Computed values

Within r2SCAN meta-GGA, L12 AgAu$_3$ is found to have a first-neighbor distance r(Ag–Au) of 2.91 angstrom. Zr$_3$Ni$_2$PdZn$_3$ (P$\bar{6}$2m) was studied in r2SCAN meta-GGA, where its first-neighbor distance r(Pd–Zn) equals 2.56 angstrom, its first-neighbor distance r(Ni–Zn) equals 2.57 angstrom and its first-neighbor distance r(Zr–Ni) equals 2.72 angstrom. ordered SrGa$_{1.5}$Al$_{2.5}$ (Ibam) was studied in r2SCAN meta-GGA, where its first-neighbor distance r(Ga–Al) equals 2.56 angstrom and its first-neighbor distance r(Sr–Ga) equals 3.33 angstrom. Ba$_2$NF (R3m) was studied in r2SCAN meta-GGA, where its first-neighbor distance r(Ba–N) equals 2.73 angstrom and its first-neighbor distance r(Ba–F) equals 2.93 angstrom. K$_4$ReO$_4$ (C2/m) was studied in r2SCAN meta-GGA, where its first-neighbor distance r(Re–O) equals 1.89 angstrom and its first-neighbor distance r(K–O) equals 2.64 angstrom. Within r2SCAN+rVV10, SrRhBi$_2$ (Cmcm) is found to have a first-neighbor distance r(Rh–Bi) of 2.62 angstrom and a first-neighbor distance r(Sr–Bi) of 3.51 angstrom. Tl2NpBr6 (P-31m) was studied in r2SCAN+rVV10, where its first-neighbor distance r(Np–Br) equals 2.77 angstrom and its first-neighbor distance r(Tl–Br) equals 3.28 angstrom. Within r2SCAN meta-GGA, BaIrSn$_2$ (Cmcm) is found to have a first-neighbor distance r(Ir–Sn) of 2.74 angstrom and a first-neighbor distance r(Ba–Ir) of 3.43 angstrom. Within r2SCAN meta-GGA, CaCuMg$_{14}$O$_{16}$ (P4/mmm) is found to have a first-neighbor distance r(Mg–O) of 2.00 angstrom, a first-neighbor distance r(Cu–O) of 2.11 angstrom and a first-neighbor distance r(Ca–O) of 2.14 angstrom. Within r2SCAN+rVV10, Ca3HgI8 (R-3m) is found to have a first-neighbor distance r(Hg–I) of 3.06 angstrom and a first-neighbor distance r(Ca–I) of 3.11 angstrom. NaNiUSe3 (Cmcm) was studied in r2SCAN meta-GGA, where its first-neighbor distance r(Ni–Se) equals 2.39 angstrom, its first-neighbor distance r(U–Se) equals 2.83 angstrom and its first-neighbor distance r(Na–Se) equals 3.10 angstrom. Within r2SCAN+U, LiFe(SeO$_4$)Cl (P2$_1$/m) is found to have a first-neighbor distance r(Se–O) of 1.63 angstrom, a first-neighbor distance r(Fe–O) of 2.00 angstrom, a first-neighbor distance r(Li–O) of 2.10 angstrom and a first-neighbor distance r(Fe–Cl) of 2.43 angstrom. Within r2SCAN+rVV10, C$_{10}$H$_6$Br$_2$O$_2$ (P2$_1$/c) is found to have a first-neighbor distance r(C–H) of 1.08 angstrom, a first-neighbor distance r(C–O) of 1.24 angstrom, a closest C–C contact distance of 1.35 angstrom and a first-neighbor distance r(C–Br) of 1.95 angstrom. Sr$_2$GaAsN (P2$_1$/m) was studied in r2SCAN meta-GGA, where its first-neighbor distance r(Ga–N) equals 1.89 angstrom, its first-neighbor distance r(Ga–As) equals 2.49 angstrom and its first-neighbor distance r(Sr–N) equals 2.50 angstrom. Within r2SCAN+rVV10, BaZrSe3 (Pm-3m) is found to have a first-neighbor distance r(Zr–Se) of 2.62 angstrom and a first-neighbor distance r(Ba–Se) of 3.70 angstrom. Rh$_2$CuGa (Fm$\bar{3}$m) was studied in r2SCAN meta-GGA, where its first-neighbor distance r(Rh–Cu) equals 2.57 angstrom and its first-neighbor distance r(Rh–Ga) equals 2.57 angstrom. Within r2SCAN+rVV10, Ag$_3$InTiTe$_4$ (P$\bar{4}$3m) is found to have a first-neighbor distance r(Ti–Te) of 2.64 angstrom, a first-neighbor distance r(Ag–Te) of 2.80 angstrom and a first-neighbor distance r(In–Te) of 3.10 angstrom. Within r2SCAN meta-GGA, Pd5Bi (C2/m) is found to have a closest Pd–Pd contact distance of 2.81 angstrom and a first-neighbor distance r(Pd–Bi) of 2.84 angstrom. Sc4PdAl (F-43m) was studied in r2SCAN meta-GGA, where its first-neighbor distance r(Sc–Pd) equals 2.69 angstrom, its closest Al–Al contact distance equals 2.92 angstrom and its first-neighbor distance r(Sc–Al) equals 3.03 angstrom. rhombohedral RbLi2InBr6 (R-3) was studied in r2SCAN+rVV10, where its first-neighbor distance r(In–Br) equals 2.69 angstrom, its first-neighbor distance r(Li–Br) equals 2.69 angstrom and its first-neighbor distance r(Rb–Br) equals 3.41 angstrom. Within r2SCAN+rVV10, Sr$_2$SnBi$_4$ (P$\bar{4}$m2) is found to have a first-neighbor distance r(Sn–Bi) of 2.98 angstrom, a closest Bi–Bi contact distance of 3.28 angstrom and a first-neighbor distance r(Sr–Bi) of 3.44 angstrom. BaPdZnGa2 (I-4m2) was studied in r2SCAN meta-GGA, where its first-neighbor distance r(Pd–Ga) equals 2.58 angstrom, its first-neighbor distance r(Zn–Ga) equals 2.58 angstrom and its first-neighbor distance r(Ba–Pd) equals 3.46 angstrom. BaMg2Sn2 (P4/nmm) was studied in r2SCAN meta-GGA, where its first-neighbor distance r(Mg–Sn) equals 2.83 angstrom, its closest Sn–Sn contact distance equals 2.89 angstrom, its first-neighbor distance r(Ba–Mg) equals 3.72 angstrom and its first-neighbor distance r(Ba–Sn) equals 3.74 angstrom. Within r2SCAN meta-GGA, V7S8 (P3121) is found to have a first-neighbor distance r(V–S) of 2.40 angstrom.